Calculated properties

According to EAM (force field), TaW7 (P4/mmm, No. 123) has a bulk modulus B0 of 294 GPa.
At the HSE12s level, CuSn2 (Fm-3m) (on the lattice of IrSn2) shows a bulk modulus B0 of 88 GPa.
According to PBEsol, cotunnite-type CaH2 has a bulk modulus B0 of 50 GPa.
At the HSE06 level, Ta4Ni3 (P6/mmm) shows a bulk modulus B0 of 227 GPa.
At the HSE12s level, TaCuSi (P63/mmc, No. 194) shows a bulk modulus B0 of 202 GPa.
At the PET-OMat-S (machine-learned potential) level, Cd6S2SeTe3 (C2/m) shows a bulk modulus B0 of 54 GPa.
At the r2SCAN+D3(BJ) level, TePCl (P3m1, No. 156) shows a bulk modulus B0 of 36 GPa.
According to PET-OMat-S (machine-learned potential), Co3PdNi4 (Cm) has a bulk modulus B0 of 171 GPa.
At the PBEsol level, YAgS2 (C2/m, No. 12) shows a bulk modulus B0 of 58 GPa.
According to PBEsol, In4P2BiSb (Pmm2, No. 25) has a bulk modulus B0 of 50 GPa.
At the MACE-MPA-0 (machine-learned potential) level, ScMnAl (Imma, No. 74) shows a bulk modulus B0 of 86 GPa.
At the SevenNet-0 (machine-learned potential) level, Ca5Au4Tl (P4/mmm, No. 123) shows a bulk modulus B0 of 45 GPa.